Calculated properties

Within r²SCAN, the (101) face of MnCo5Ga2 (I4/mmm) is found to have an E_surf of 2.0 J m-2.

The (111) face of Fe3Pd4Cu (P4/mmm) was studied in r²SCAN, where its E_surf equals 1.9 J m-2.

Within GGA-PBEsol, the (105) face of SrNi2GeAs (I4mm) (no spin) is found to have an E_surf of 1.0 J m-2.

The (10-10) face of wurtzite aluminum nitride (P6_3mc) was studied in r²SCAN, where its E_surf equals 2.4 J m-2.

The (211) face of CdCr2SeS3 (Imm2) was studied in r²SCAN (remark: may be polar), where its E_surf equals 0.8 J m-2.

The (321) face of A15 Nb3Ir was studied in r²SCAN, where its E_surf equals 2.9 J m-2.

Within r²SCAN, the (100) surface of KUO3 (Pm-3m) is found to have an E_surf of 0.9 J m-2.

Within r²SCAN+rVV10, the (0001) surface of CsSbO3 (R-3) is found to have an E_surf of 0.1 J m-2.

Within r²SCAN, the (11-20) face of Ba3Ta4O12 (P-6m2) is found to have an E_surf of 1.0 J m-2.

The (110) surface of Li2CaSiSe4 (I-42m) was studied in r²SCAN, where its E_surf equals 0.4 J m-2.

Within r²SCAN, the (311) face of TaMnCo4 (F-43m) is found to have an E_surf of 2.7 J m-2.

The (001) surface of ErMn2Ge2 (I4/mmm) was studied in r²SCAN, where its E_surf equals 1.2 J m-2.